First-principles data

PBEsol predicts that ScHfMn₄ (P4/mmm) has a volume of 13.6 Å³/atom.
PBEsol predicts that MnFe₂PtPd₂ (P4mm) has a volume of 13.5 Å³/atom.